Computed values

| crystal | case | theory | remark | result |
|---|---|---|---|---|
| Si (001) (2×1 phase, H-capped elsewhere) | band of the rock of GeH3 bonded to Ge (2 modes per cell) at the reacting site before the step GeH3* → GeH* + H2(g) (at the two atoms of one dimer (Ge-GeH3 and Ge-H)), 2.4 nm² cell | r2SCAN+rVV10 | not checked against measurements; this method's intensities are noisy on Si and Ge, and weak ones by twofold or more | IR band intensity per simulation cell (electric field along the surface normal) 1.3 km/mol |
| β-Si3N4(0001) surface terminated with 6.0 NH2 and 6.0 NH per nm² | band of the antisymmetric N-H stretch of weakly hydrogen-bonded NH2 bonded to Si (2 modes per cell) at the reacting site before the step N-H* + SiMe2(NMe2)2 → N-SiMe(NMe2)2* + CH4, 1.5 nm² cell | r2SCAN+rVV10 | not checked against measurements | IR band intensity per simulation cell (electric field along the surface normal) 7.3 km/mol |
| amorphous HfO2 surface with 6.7 OH groups per nm² | band of the O-H stretch of OH bonded to Hf (one mode per cell), 1.2 nm² cell | r2SCAN+rVV10 | not checked against measurements; one small patch, and a learned potential made the glass | IR band intensity per simulation cell (electric field along the surface normal) 5.1 km/mol |
| α-Al2O3(0001) (hydroxylated, bridging OH: 15.3 nm⁻²) | band of the O-H stretch of hydrogen-bonded OH bonded to two Al (the 3rd highest in wavenumber of 4 such; one mode per cell) at the reacting site before the step O-H* + O-MoF5* → (O)2MoF4* + HF (earlier: MoF6 binds at O-H and loses F as HF), 1.4 nm² cell | PBEsol | not checked against measurements; rough, from few k-points | per-cell infrared absorption intensity summed over x and y in the surface plane 720 km/mol |
| H-terminated Ge(100)-(2×1) (one H per dimer atom) | band of the symmetric C-H stretch of CH3 bonded to N (the lower in wavenumber of 2 such; 2 modes per cell) at the reacting site after the step Ge-H* + Hf(NEtMe)4 → Ge-Hf(NEtMe)3* + HNEtMe, 1.3 nm² cell | rev-vdW-DF2 | not checked against measurements; the product may have lower forms | IR band intensity per simulation cell (electric field along the surface normal) 4.9 km/mol |
| NH2/H-terminated AlN(10-10) (one NH2 on each surface Al, one H on each surface N) | band of the N-H stretch of hydrogen-bonded NH bonded to Al and Hf (one mode per cell) at the reacting site after the step N-H* + HfCl4 → N-HfCl3* + HCl, 0.9 nm² cell | PBEsol | not checked against measurements; the product may have lower forms | IR band intensity per simulation cell (electric field along the surface normal) 16 km/mol |
| hydroxylated α-cristobalite SiO2(101) (single silanols, 4.9 OH/nm²) | band of the C-C stretch of CH3 bonded to C (mixed with the wag of CH2 bonded to C and Si; one mode per cell) at the reacting site after the step O-H* + Si(nPr)Cl3 → O-Si(nPr)Cl2* + HCl, 1.6 nm² cell | PBEsol | not checked against measurements; the product may have lower forms | IR band intensity per simulation cell (electric field along the surface normal) 0.6 km/mol |
| 4H-SiC(0001) with one Si–OH bond at every outermost Si atom | band of the rock of CH3 bonded to Si (mixed with the antisymmetric Si-C stretch of CH3 bonded to Si; the 2nd highest in wavenumber of 3 such; 2 modes per cell) at the reacting site after the step O-H* + SiMe3(NMe2) → O-SiMe3* + HNMe2, 1.0 nm² cell | rev-vdW-DF2 | not checked against measurements; an idealized termination; the product may have lower forms | IR band intensity per simulation cell (electric field along the surface normal) 2.1 km/mol |
| diamond(111), with one H on each top C atom | band of the C-H stretch of CH bonded to three C (4 modes per cell) at the reacting site before the step C-H* + SiMe3(NMe2) → C-SiMe3* + HNMe2, 0.9 nm² cell | rev-vdW-DF2 | not checked against measurements | IR band intensity per simulation cell (electric field along the surface normal) 52 km/mol |
| bare (0001)-oriented Ru | band of the up-and-down vibration of H bonded to three Ru (one mode per cell) at the reacting site before the step F* + H* → HF (earlier: HF dissociates at a bond to H), 1.0 nm² cell | PBEsol | not checked against measurements | IR band intensity per simulation cell (electric field along the surface normal) 0.1 km/mol |
| H2S/zb-ZnS(110) (one molecule per top-layer Zn, 1/3 dissociated into SH and H) | band of the rock of SH2 bonded to Zn (mixed with the wag of SH2 bonded to Zn; the higher in wavenumber of 2 such; one mode per cell), 1.2 nm² cell | rev-vdW-DF2 | not checked against measurements | IR band intensity per simulation cell (electric field along the surface normal) 0.0 km/mol |